{"compound": "Ti", "space_group": "P63/mmc, #194", "system": "sheared along [-12-10] on (10-10), cell otherwise free to relax", "method": "PBEsol", "remark": "in r2SCAN the structure is unstable, or nearly so, even before it's strained; sensitive to the electronic smearing", "τ_true at shear strain γ = 1.4% [GPa]": 0.62, "τ_true at shear strain γ = 3.5% [GPa]": 1.49, "τ_true at shear strain γ = 7% [GPa]": 2.69, "τ_true at shear strain γ = 8.8% [GPa]": 2.86, "τ_true at shear strain γ = 10.5% [GPa]": 2.78, "τ_true at shear strain γ = 14% [GPa]": 2.44}
{"compound": "the reaction Rh(acac)(cod)(g) + 23/4 HCHO(g) → Rh(s) + 27/4 CH2CO(g) + CO(g) + 17/4 CH4(g)", "system": "acac: acetylacetonate, cod: 1,5-cyclooctadiene", "method": "rev-vdW-DF2", "remark": "this method missed its lab check, putting depositions too far uphill", "E_elec(products) − E_elec(reactants) [eV]": 1.84, "thermodynamic driving force as ΔG of reaction at 200 °C, each gas at 1 bar [eV]": -3.06, "thermodynamic driving force as ΔG of reaction at 300 °C, each gas at 1 bar [eV]": -3.97, "thermodynamic driving force as ΔG of reaction at 400 °C, each gas at 1 bar [eV]": -4.88}
{"compound": "B(OH)F-OSi(OH)3 + OH⁻ reaction in water (B–O cleavage, borosilicate glass cluster model)", "system": "plus 3 explicit H2O, etchant conc. 1 M, proceeding associatively", "method": "ωB97M-V/SMD//B3LYP-D4", "remark": "this method missed its lab check", "overall free-energy barrier ΔG‡ (25 °C, largest climb from the reactants or any earlier minimum) [kJ mol⁻¹]": 63.9, "per-bond log10 TST rate (rate in s⁻¹) for 1 M etchant at T = 25 °C": 1.6}
{"compound": "WSi2", "space_group": "I4/mmm, #139", "system": "substitutional Co impurity at the W site (CoW)", "method": "RPBE", "remark": "not checked against measurements; it's magnetic in only some functionals", "relative formation energy of Co (most stable site = 0) under extreme W-rich conditions, at which a native defect forms at no energy cost [eV]": 3.32, "relative formation energy of Co (most stable site = 0) under extreme Si-rich conditions, at which a native defect forms at no energy cost [eV]": 0.00, "formation energy relative to the most stable Co site, at the midpoint of the chemical potential range [eV]": 0.00}
{"compound": "bare W(110)", "system": "MoCl5 adsorbed on a full inhibitor layer of thiophene (bound by thiophene → C4H4S*; 2.7 per nm²), 1.48 nm² cell", "method": "transition-state theory on r2SCAN+rVV10", "remark": "not checked against measurements; the adsorbed precursor is ionized, so this holds only at about one per cell; with estimated vibrations", "Arrhenius activation energy for molecular desorption (400 °C) [eV]": 1.79, "log10 of the desorption prefactor of the molecularly adsorbed species in s⁻¹ at 400 °C": 16.8, "log10 of the molecular desorption rate constant in s⁻¹ at 250 °C": -0.4, "log10 of the molecular desorption rate constant in s⁻¹ at 400 °C": 3.5, "log10 of the molecular desorption rate constant in s⁻¹ at 550 °C": 5.9}
{"compound": "amorphous Ga2O3", "system": "O atom (bonded to 3 Ga; 3.63 Å from the defect) at interstitial H (charge -1; as a hydroxyl; nearest metals Ga at 2.4 Å, Ga at 2.4 Å, Ga at 2.5 Å, Ga at 2.8 Å and Ga at 3.2 Å)", "method": "LAK on r2SCAN geometries", "remark": "such values missed their lab check; a learned potential made the glass; metals trap two of the electrons, and in HSE06 such forms are almost never as stable as charge +1; includes a lasting rearrangement of the glass", "¹⁷O quadrupolar coupling constant C_Q [MHz]": 4.86}
{"compound": "CaZn2Al2", "space_group": "I4/mmm, #139", "method": "HSE06", "remark": "not checked against measurements", "ρλ along the a axis at constant λ [×10⁻¹⁶ Ω m²]": 11.3, "ρ₀λ product along c (constant mean free path approximation) [×10⁻¹⁶ Ω m²]": 12.5, "(ρ₀λ)_avg, average over transport directions, constant mean free path [×10⁻¹⁶ Ω m²]": 11.7}
{"compound": "GaAs (F-43m) with a substitutional cadmium concentration of 1.4×10²¹ cm⁻³ (6.25% of the gallium sublattice)", "system": "periodic charge-neutral doping, pristine r2SCAN lattice constants, SOC not included", "method": "TASK on r2SCAN geometries", "remark": "not checked against measurements", "ratio of free-hole concentration to dopant concentration": 1}
{"compound": "single gas-phase pair of neutral Li and O atoms", "system": "zero of energy at infinitely separated atoms, lowest electronic state obtained", "method": "scalar-relativistic CCSD(T)", "remark": "not checked against measurements", "interaction potential at an internuclear distance of 0.25 Å [eV]": 397.2, "interaction potential at an internuclear distance of 0.3 Å [eV]": 259.9, "interaction potential at an internuclear distance of 0.35 Å [eV]": 175.9, "interaction potential at an internuclear distance of 0.4 Å [eV]": 123.0, "interaction potential at an internuclear distance of 0.45 Å [eV]": 88.79, "interaction potential at an internuclear distance of 0.5 Å [eV]": 66.22}
{"compound": "the gas-phase dissociation Ta(O)Me → TaMe + O", "method": "CCSD(T)//ωB97X-D3(BJ)", "remark": "not checked against measurements", "BDE at 0 K [eV]": 8.03}
{"compound": "single gas-phase pair of neutral In and Tl atoms", "system": "lowest electronic state found, unrestricted calculation", "method": "scalar-relativistic LDA", "remark": "unlike r2SCAN's", "2M_S at R = 0.4 Å": 0.00}
{"compound": "InGaZnO4", "space_group": "P2/m, #10", "system": "substitutional Al impurity at the Ga site adjacent to a Ga vacancy (AlGa–VGa), Ga and Zn ordered in rows, charge -2, spin 1/2, about Cs symmetry, nucleus: Al with 5 O at 1.81 to 1.91 Å, part of the defect, 1.83 Å from the atom with the most spin", "method": "r2SCAN on HSE06 geometries", "Voronoi spin population of the atom [electrons]": -0.013}
{"compound": "added Sr atom in organosilicate glass (SiCOH), methyl-to-silicon ratio 2:3", "system": "averaged over the lowest-energy site in each cell", "method": "HSE06 on r2SCAN geometries", "remark": "not checked against measurements; the glass is a bond-switching model", "(0/+2) CTL above the VBM [eV]": 4.52}
{"compound": "α-cristobalite SiO2(101) surface with 4.9 single silanol groups per nm²", "system": "surface O atom (bonded to Si, and to Hf of the adsorbate; level with the adsorbate-free surface's top heavy atom; one of 2 alike) beside the adsorbed product of the step O-H* + O-Hf(NEtMe)3* → (O)2Hf(NEtMe)2* + HNEtMe (earlier: Hf(NEtMe)4 binds at O-H and loses NEtMe as HNEtMe), adsorbed at a surface density of 0.61 × 10¹⁴ per cm²", "method": "r2SCAN+rVV10", "remark": "the product may have lower forms", "internuclear distance of the oxygen-silicon bond [angstrom]": 1.61, "O–Hf bond length to the adsorbate [angstrom]": 1.96}
{"compound": "the reaction (CH3)2NNH2* → CH3N(CH2)NH2* + H* on Ir(111) precovered with 11.6 F per nm²", "system": "1.03 nm² cell", "method": "RPBE//rev-vdW-DF2", "remark": "any barrier to entering the layer is left out", "transition-state energy referenced to the vapour-phase reactant [eV]": -1.61}
{"compound": "gaseous ZrF(NMe2)2", "system": "name: bis(dimethylamido)fluorozirconium", "method": "ωB97M-V//ωB97X-D3(BJ)", "change in cation energy upon geometry optimization from the neutral structure [eV]": -0.14, "energy of the relaxed anion relative to the anion at the neutral geometry [eV]": -0.04}
{"compound": "LiGe", "space_group": "I41/amd, #141", "system": "geometry optimized at the r²SCAN level", "method": "HSE06", "ρλ along the a axis at constant λ [×10⁻¹⁶ Ω m²]": 17.4, "ρ₀λ product along c (constant mean free path approximation) [×10⁻¹⁶ Ω m²]": 22.7, "ρλ product (constant mean free path, from the direction-averaged conductivity) [×10⁻¹⁶ Ω m²]": 18.9}
{"compound": "HCHO* dissociation to CH2* + O* on the NiSi(111) surface exposing both Ni and Si", "method": "rev-vdW-DF2", "remark": "this method missed its lab check", "energy barrier for the surface reaction from the adsorbed initial state [eV]": 0.77, "transition-state energy referenced to the vapour-phase reactant [eV]": -1.47}
{"compound": "neutral loss of SiCl3 on electron ionization of gaseous Si(SiCl3)Cl2 (products: SiCl2⁺ + SiCl3 + 2 e⁻)", "method": "B2GP-PLYP-D3(BJ)//ωB97X-D3(BJ)", "remark": "not checked against measurements", "thermochemical threshold E_th(0 K) [eV]": 11.11}
{"compound": "CH3NC(CH3)NCH2 on Al/Sc-terminated Al3Sc(111) in the presence of preadsorbed nitrogen (12.1 × 10¹⁴ atoms/cm²)", "system": "in-plane cell area 1.16 nm²", "method": "rev-vdW-DF2", "remark": "the surface itself rearranges; the layer has a lower arrangement that the search missed; may include a further rebuilding of the surface", "net Bader charge of the adsorbate [e]": -1.59, "ΔΦ_ads [eV]": -1.75, "top harmonic vibrational frequency of the adsorbed species [1/cm]": 3047}
{"compound": "SiMe3Cl adsorbed on bare α-MoO3(010)", "system": "coverage 0.77 × 10¹⁴ cm⁻², molecular state", "method": "r2SCAN+rVV10", "remark": "at best metastable, as a reacted form is lower in r2SCAN+rVV10", "closest nonbonded contact between adsorbate Cl and surface O [angstrom]": 3.19, "largest change in Si-Cl bond length on adsorption [angstrom]": 0.013}
{"compound": "Si–C bond cleavage in the SiC or SiCO cluster model Si(CH2SiH3)2(OH)-CH2SiH3 by HF in aqueous solution", "system": "3 more waters included explicitly, 1 mol dm⁻³ etchant, proceeds dissociatively", "method": "ωB97M-V/C-PCM//B3LYP-D4", "remark": "this method missed its lab check; no saddle was found, so a constrained structure stands in for it; in ωB97M-V/SMD it lies below a neighboring minimum, so is no barrier from that side", "Gibbs free energy change ΔG on going from the separated reactants to the second TS (Si–C scission and hydrogen transfer) at 25 °C [kJ mol⁻¹]": 140.8}
{"compound": "RuAl(110) (clean surface)", "system": "C atom (in C2H7NSi; bonded to 3 H and N; one of 2 alike) of reacted SiH3(NMe2) (split into C2H7NSi (on Al and Ru) and 2 × H (on Ru)), adsorbed at a surface density of 1.00 × 10¹⁴ per cm²", "method": "r2SCAN on r2SCAN+rVV10 geometries", "remark": "other products may be lower", "Bader effective charge of carbon in the ground state [e]": 0.32, "final-state partial charge on C from Bader analysis, including the charge of the core hole [e]": -0.81, "adsorbate's uptake of Bader electrons in response to core ionisation (overstates the charge transfer)": 0.54}
{"compound": "the gas-phase dissociative ionization e⁻ + GeH3(SiH3) → GeH3 + SiH3⁺ + 2 e⁻", "method": "PBE0-D3(BJ)//ωB97X-D3(BJ)", "remark": "not checked against measurements", "thermochemical threshold E_th(0 K) [eV]": 11.27}
{"compound": "wurtzite AlN with Ca on 33.3% of the cation sites and Ta on 16.7% of the cation sites", "system": "stress-free, one quasi-random Al24Ca16Ta8N48 cell, single domain", "method": "HSE06", "remark": "not checked against measurements; functionals disagree widely", "piezoelectric coefficient e33 [C m⁻²]": 1.97}
{"compound": "vacuum-separated HfO2 (101) slab containing 8 cation planes and constructed from the non-centrosymmetric orthorhombic structure (space group Pca2_1)", "system": "polar axis along c, 1 HCl adsorbed on each surface per 36 Å² cell", "method": "one-shot HSE06 on r2SCAN+rVV10 orbitals and geometries", "remark": "not checked against measurements; includes the effect of the field from its faces' net charge; it may have no barrier to the lower form; only metastable", "surface excess energy per unit area relative to the parent crystal and gaseous HCl at 0 K, averaged over both sides [J/m2]": 0.740, "E_form from bulk monoclinic P21/c and free molecular HCl at 0 K [meV per cation]": 282.1, "adsorption energy per HCl relative to the bare film (negative if favorable) [eV]": -2.705}
{"compound": "SiMe3Cl adsorbed on Si0.5Ge0.5(100)-(2×1), with one Cl on each dimer atom", "system": "coverage 0.82 × 10¹⁴ cm⁻², molecular state", "method": "rev-vdW-DF2//r2SCAN+rVV10", "remark": "not checked against measurements; one random arrangement of the alloy", "E_ads (negative for stable adsorption) [eV]": -0.28}
{"compound": "CuCl(OH) → CuCl + OH (gas phase)", "method": "ωB97M-V//ωB97X-D3(BJ)", "remark": "not checked against measurements; the double hybrid and the other functionals disagree", "BDE at 0 K [eV]": 2.46}
{"compound": "gas-phase reaction Ti(C5Me5)(NMe2)3 → Ti(C5Me5)H(NMe2)2 + MeN=CH2", "method": "transition-state theory on r2SCAN-D4//PBE0-D3(BJ)", "remark": "not checked against measurements", "log10 k∞ (s⁻¹) at 200 °C": -10.3, "log10 k∞ (s⁻¹) at 300 °C": -6.2, "log10 k∞ (s⁻¹) at 400 °C": -3.4}
{"compound": "otherwise H-saturated Si(110)", "system": "reaction I* + H* → HI(g) (recombinative desorption) at two bonded surface atoms (Si-I and Si-H), A = 1.25 nm² per surface cell", "method": "r2SCAN+rVV10", "d(I–H) at the TS (bond formed) [angstrom]": 1.66, "transition-state interatomic distance of the Si–H bond broken in the reaction [angstrom]": 2.93, "transition-state interatomic distance of the Si–I bond broken in the reaction [angstrom]": 3.82, "lower bound on ν‡ (imaginary mode, absolute value) [1/cm]": 324}
{"compound": "[1-100]-tilt (22-41) symmetric grain boundary in hexagonal close-packed zirconium", "method": "r2SCAN", "remark": "not checked against measurements", "bulk cleavage energy on the grain boundary planes [J/m2]": 3.60}
{"compound": "single gas-phase pair of neutral B and Cr atoms", "system": "b = 0 trajectory on the lowest electronic state found, as a function of relative translational energy", "method": "scalar-relativistic MP2", "remark": "not checked against measurements", "internuclear separation at closest approach for E = 1000 eV [angstrom]": 0.3099, "internuclear separation at closest approach for E = 3000 eV [angstrom]": 0.1877}